Computed values

Compound & Functional & Remark & Result \\
\hline
rutile-structured GeO2 (100)/Bi (0001) interface & r2SCAN+rVV10 & this method failed a lab check: a work of adhesion's change between two substrates & W_sep 0.38 J m⁻²; work of adhesion W_ad (at most 2γ_metal) 0.38 J m⁻²; contact angle 78 deg \\
Si/Si0.84375Ge0.15625 on Si0.5Ge0.5(001) & HSE06 + SOC & - & CBO (Si0.84375Ge0.15625 relative to Si) 0.127 eV; VBO (Si relative to Si0.84375Ge0.15625) -0.071 eV; computed energy gap of Si 0.793 eV; computed energy gap of Si0.84375Ge0.15625 0.849 eV \\
crystalline Zr3Hf on an a-HfO2 substrate & DFT (r2SCAN) & a learned potential made the glass & vacuum work function of the separated metal slab 3.863 eV; W_sep (unrelaxed) 3.996 J m⁻² \\
largely disordered Ta3Ba on an a-Al2O3 substrate, with 2 interfacial O atoms per nm² & DFT (r2SCAN) & a learned potential made the glass & vacuum work function of the separated metal slab 2.601 eV; W_sep (unrelaxed) 2.988 J m⁻² \\
IrO2 (110)/RuAl (110) interface & r2SCAN+rVV10 & - & interfacial distance 1.31 angstrom \\
Cr (100) [Im-3m]/PbSe (100) [Fm-3m] junction & r2SCAN+rVV10 & this method failed a lab check: work of separation & W_sep 1.47 J m⁻² \\
ZrO2-terminated BaZrO3 (001)/Os (0001) interface & r2SCAN+rVV10 & - & interfacial distance 2.24 angstrom \\
BaMg2P2 (10-11) [P-3m1]/SrSiO3 (11-1) [C2/c] interface & r2SCAN+rVV10 with HSE06 band edges & - & VBO (BaMg2P2 relative to SrSiO3) 3.97 eV; CBO (BaMg2P2 relative to SrSiO3) -0.74 eV \\
TiRh3/InAlP2 (001) & r2SCAN with HSE06 band edges & this method failed its lab check & electron injection barrier 1.02 eV; hole injection barrier 1.21 eV \\
ScIr/diamond (111) & DFT (r2SCAN) & - & energy per unit interface area 2.36 J m⁻² \\
P-3m1 TiTe2(0001) on F-43m ScPtSb(110) & r2SCAN+rVV10 & this method failed a lab check: work of separation & W_sep 0.72 J m⁻² \\
Ta2AlC/InAlAs2 (001) & DFT (r2SCAN) & - & energy per unit interface area 0.64 J m⁻² \\
C49-TiSi2 on Ga2AsP(110) & r2SCAN with HSE06 band edges & this method failed a lab check: a barrier's change between two contacts on one III–V crystal; this method failed a lab check: a barrier's change between two nitrides or other such compounds on Si or Ge & electron injection barrier 1.03 eV; hole injection barrier 0.77 eV \\
Te2O5 (10-1) [P21]/BaSe3 (101) [P-421m] junction & r2SCAN+rVV10 & - & W_sep 0.78 J m⁻²; shortest interatomic distance across the interface 1.80 angstrom; interface dipole potential 1.04 eV \\
film of SrPd5 (11-21) [P6/mmm] on AlGaN2 (010) [Pmc21] [wurtzite (10-10)] & r2SCAN+rVV10 with HSE06 band edges & this method failed a lab check: a barrier's change between two metals on one substrate & electron injection barrier 2.48 eV; hole injection barrier 1.91 eV \\
CdAs2 (100) [I4122]/Al2O3 (0001) [R-3c] interface & r2SCAN+rVV10 with HSE06 band edges & - & VBO (CdAs2 relative to Al2O3) 4.41 eV; CBO (CdAs2 relative to Al2O3) -2.88 eV \\